Calculated properties

TASK on r2SCAN geometries predicts that rutile GeO2 (P42/mnm) with W on 2.08% of the Ge sites (7.5×10²⁰ cm⁻³) (periodic array of neutral dopants, at the undoped r2SCAN lattice, site symmetry mmm, no spin-orbit coupling) (remark: not checked against measurements; another form is close in energy, and other methods may prefer it) has a calculated mean energy of the lowest majority-spin W d level in the gap above the valence band edge of 1.93 eV, a calculated bottom of the lowest majority-spin W d level in the gap (above the valence band edge) of 1.93 eV, a calculated upper bound of the lowest majority-spin W d level within the band gap, measured from the VBM of 1.94 eV, an occupation of the lowest W d gap level in the majority-spin channel of 100 % and a share on W of the lowest majority-spin W d level in the gap of 78 %.